Calculated properties

LaPd2GeSb (space group P4/nmm, no. 129) was studied in LDA, where its density of electronic states g(E) within roughly 0.2 eV on either side of the Fermi level equals 0.437 states/eV per atom.

Within SevenNet-l3i5 (machine-learned potential), BaCaRuGaO6 (space group F-43m, no. 216) (remark: not the ground state) is found to have a lowest zone-centre optic mode frequency (negative when imaginary) of -173.2 cm⁻¹.

Within BLYP, SrLaVO4 (space group Cmcm, no. 63) (remark: doubtful: it includes the strain energy of another functional's geometry) is found to have an E_f of -3.1 eV/atom.

C7H10NO5P (space group P-1, no. 2) was studied in optB86b-vdW, where its CBM effective mass equals 2.94 m_0.

Within PET-MAD-S 1.6 (machine-learned potential), NbCu3 (space group Fm-3m) is found to have a volume of 13 Å³/atom.

Co3CuAl4 (space group P4/mmm, no. 123) was studied in GGA-PBEsol, where its density of electronic states g(E) within roughly 0.2 eV on either side of the Fermi level equals 0.392 states/eV per atom.

Within HSE06, CsScS2 (space group P63/mmc, no. 194) (using the CsTmS2 cell parameters) is found to have a calculated VBM–CBM gap of 2.8 eV.

NiAs-type BaO (space group P63/mmc) (at 8 GPa) was studied in HSE06, where its calculated VBM–CBM gap equals 3.8 eV. In experiments on BaO (rocksalt, Fm-3m) at ambient pressure, the band gap is 4.0 eV.

Sc4P3Bi (space group Pm-3m) (on the lattice of Y4P3Bi) was studied in GGA-PBEsol, where its aggregate compressional wave velocity VP equals 4.607 km s⁻¹, its transverse wave speed cT in a polycrystalline solid equals 2.914 km s⁻¹ and its Debye temperature from elastic constants equals 330.4 K.

TiNiAgAl (space group F-43m, no. 216) was studied in HSE12s, where its elastic stiffness constant C13 equals 129.6 GPa, its elastic stiffness constant C33 equals 144.8 GPa, its elastic stiffness constant C44 equals 73.29 GPa and its Poisson's ratio νH in the Hill approximation equals 0.391.

Within r²SCAN, CsAlS2 (space group C2/c, no. 15) (using the CsAlSe2 cell parameters) is found to have a Debye temperature from elastic constants of 154.9 K.

Within B3LYP, Rb2NaFeBr6 (space group Immm, no. 71) (parallel spin alignment) is found to have a calculated VBM–CBM gap of 2.3 eV.